DFT results

amorphous-Al2O3/bixbyite-In2O3(001) stack, O atom (bonded to 2 Al at 1.84 to 1.96 Å and 1 In at 2.21 Å; 2.0 Å from the defect's centre; 0.5 Å into the amorphous Al2O3 from the interface) at an O vacancy (charge 0; 0.1 Å into the amorphous Al2O3 from the interface) in a stack; PBEsol ΔSCF on HSE06 geometries (remark: atoms' shifts narrowly missed their lab check; one small model of the interface; includes a wider rearrangement of the stack); EB(O 1s, with defect) − EB(O 1s, same atom without defect): 0.79 eV; initial-state contribution to the O 1s core-level shift relative to the same atom without the defect: 0.97 eV; final-state term of ΔEB(O 1s) relative to the same atom in the defect-free model: -0.18 eV
gas-phase formation of SiHCl2SCH3 and H2 from SiH2Cl2 and CH3SH by protonolysis; PBE0-D3(BJ)//ωB97X-D3(BJ); enthalpy of reaction at 298 K: -56.3 kJ mol⁻¹